Calculated properties

At the r2SCAN+rVV10 level, a shorted capacitor of polar (Pca21) Hf0.5Zr0.5O2 (001) on Ti-ended TiN(111) and under Mo(110) (8 cation planes thick, ordered alloy, rock-salt TiN and bcc Mo strained to fit the film, abrupt single-domain model, polarization counted from cubic fluorite, polarized toward the top interface, at the interface that the polarization points away from) (remark: not checked against measurements) shows an areal density of contacts from the film's Hf to the electrode's Ti of 13.9 per nm², a shortest length of contacts from the film's Hf to the electrode's Ti of 2.95 Å and a mean length of contacts from the film's Hf to the electrode's Ti of 3.47 Å.